[PBEsol on HSE06 geometries] w-aluminum nitride, Os-for-Al substitution, charge 0, spin 1/2, about Cs symmetry, nucleus: Al with 4 N at 1.85 to 1.89 Å, 3.26 Å from the atom with the most spin, mean of 2 alike (remark: the isotropic part lacks core polarization): ²⁷Al isotropic hyperfine coupling constant = 38.8 MHz, ²⁷Al anisotropic hyperfine constant b (A∥ = a + 2b) = 2.25 MHz
[DFT-HSE06] α-aluminum oxide (space group No. 167), vacancy–Y complex (V_O–Y_Al), charge -1, spin 1/2, about C1 symmetry, nucleus: Al with 5 O at 1.82 to 2.05 Å, 2.7 Å from the atom with the most spin (remark: the isotropic part lacks core polarization): ²⁷Al isotropic hyperfine coupling constant = 467 MHz, ²⁷Al anisotropic hyperfine constant b (A∥ = a + 2b) = 23.0 MHz
[DD-PBE0 on HSE06 geometries] cubic Y2O3 (space group Ia-3), Al on Y's site, charge +2, spin 1, on the Y site with 6 O at a mean 2.28 Å, about C2 symmetry, nucleus: Al with 4 O at 1.82 to 1.86 Å, part of the defect, 2.89 Å from the atom with the most spin (remark: the isotropic part lacks core polarization): ²⁷Al isotropic hyperfine coupling constant = -4.63 MHz, ²⁷Al anisotropic hyperfine constant b (A∥ = a + 2b) = 0.20 MHz
[r²SCAN on HSE06 geometries] 4H-silicon carbide, Si–Al complex (Si_C–Al_Si), 4H polytype, charge 0, spin 1/2, on the quasi-cubic site of C and the quasi-cubic site of Si, about C3v symmetry, nucleus: Al with 3 C at 1.93 Å and 1 Si at 2.36 Å, part of the defect, 2.36 Å from the atom with the most spin (remark: the isotropic part lacks core polarization): ²⁷Al isotropic hyperfine coupling constant = -12.4 MHz, ²⁷Al anisotropic hyperfine constant b (A∥ = a + 2b) = 16.9 MHz
[PBEsol on HSE06 geometries] wurtzite ZnO (space group P63mc), Al on Zn's site next to Cu on Zn's site, charge +1, spin 1/2, about Cs symmetry, nucleus: Al with 4 O at 1.77 to 1.79 Å, part of the defect, 3.28 Å from the atom with the most spin (remark: the isotropic part lacks core polarization): ²⁷Al isotropic hyperfine coupling constant = -1.36 MHz, ²⁷Al anisotropic hyperfine constant b (A∥ = a + 2b) = 0.47 MHz
[PBEsol on HSE06 geometries] bixbyite indium(III) oxide (space group No. 206), Mo–Al complex (Mo_In–Al_In), charge +1, spin 1, on the In site with 6 O at a mean 2.18 Å and the In site with 6 O at a mean 2.19 Å, about C1 symmetry, nucleus: Al with 6 O at 1.94 to 2.15 Å, part of the defect, 3.3 Å from the atom with the most spin (remark: not a gapped ground state in this method; the isotropic part lacks core polarization): ²⁷Al isotropic hyperfine coupling constant = 18.4 MHz, ²⁷Al anisotropic hyperfine constant b (A∥ = a + 2b) = 0.78 MHz
[PBEsol on HSE06 geometries] HfZrO4 (space group Pc), Al on Zr's site next to Y on Hf's site, polar orthorhombic phase, Hf and Zr in alternate (001) planes, charge -1, spin 1/2, about C1 symmetry, nucleus: Al with 6 O at 1.92 to 2.01 Å, part of the defect, 1.92 Å from the atom with the most spin (remark: this charge is never the stable one; the isotropic part lacks core polarization): ²⁷Al isotropic hyperfine coupling constant = -23.5 MHz, ²⁷Al anisotropic hyperfine constant b (A∥ = a + 2b) = 0.82 MHz